Compound; Symmetry; Case; Method; Average DOS within approximately ±0.2 eV of the Fermi level [states/eV per atom]
GeSi₂C₂Sn; Cm, #8; under uniaxial strain of +1.5% in the [010] direction, other dimensions fixed; optB88-vdW; 0.043